First-principles data

## PrAgSn (P6₃mc)
DFT-r2SCAN results
electrons per atom (filled shells, Pr 5d): 2.2
band centre from the Fermi level (filled shells, Pr 5d): -2.35 eV
electrons per atom (filled shells, Ag 4d): 9.7
band centre from the Fermi level (filled shells, Ag 4d): -5.28 eV
electrons per atom (filled shells, Sn 5s): 1.4
band centre from the Fermi level (filled shells, Sn 5s): -7.70 eV

## Ba₆PdAg₃ (P2₁/c)
DFT-r2SCAN results
calculated band gap: 0.00 eV

## YMgScSe4 (Imma)
r²SCAN+rVV10 results
shear modulus: 21.8 GPa
Young's modulus: 58.4 GPa
Poisson ratio: 0.34
density: 4.29 g/cm³
hydrostatic bulk modulus: 60.7 GPa
universal anisotropy index: 0.72

## Na2SrGdF8 (I-4m2)
DFT-r2SCAN results
field gradient Vzz (Sr): -2.06 ×10²¹ V/m²
field gradient's asymmetry (Sr): 0.00
quadrupole coupling size (Sr): 15.2 MHz
highest NQR line (Sr): 2.54 MHz
field gradient Vzz (Gd): -0.70 ×10²¹ V/m²
field gradient's asymmetry (Gd): 0.00

## Pd₇AgGa₂ (I4/mmm)
DFT-r2SCAN results
permittivity at 633 nm (ε1): -4.9
permittivity at 633 nm (ε2): 18

## WRu₃ (P6₃/mmc)
DFT-HSE06 results
calculated band gap: 0.00 eV

## BaMn4Sb12 (Im-3)
r²SCAN+rVV10 results
energy of formation: -0.22 eV per atom

## NbMoAl₆ (P4/mmm)
DFT-r2SCAN results
mean Bader charge (Nb): -0.61 e
mean Bader charge (Mo): -2.14 e
mean Bader charge (Al): 0.46 e

## CaNiBN (P4/nmm)
DFT-r2SCAN results
plasma frequency: 2.40 eV
rms Fermi velocity: 4.71 ×10⁵ m/s
resistivity times mean free path: 44.7 ×10⁻¹⁶ Ω m²
lowest plasma frequency: 0.84 eV
highest plasma frequency: 2.88 eV
resistivity times mean free path along best axis: 31.8 ×10⁻¹⁶ Ω m²

## LaZrO₂N (Pnma)
DFT-r2SCAN results
electron density of states mass: 0.65 m_e
effective density of conduction states at 300 K: 1.3e+19 per cm³
distance to the next conduction band: 0.24 eV
hole mass: 0.90 m_e
hole density of states mass: 6.9 m_e
effective density of valence states at 300 K: 4.5e+20 per cm³

## K2Fe4Cm2O11 (Cmmm)
r²SCAN+U results
states at the Fermi level per eV per atom of its element (Fe 3d): 0.097
states at the Fermi level per eV per atom of its element (Cm 6d): 0.012
states at the Fermi level per eV per atom of its element (Cm 5f): 0.26
states at the Fermi level per eV per atom of its element (O 2p): 0.16

## CuZrF₆ (copper(II) hexafluorozirconate) (I4/mmm)
DFT-HSE06 results
sizes of the largest moments within atomic spheres (Cu): 0.86 μB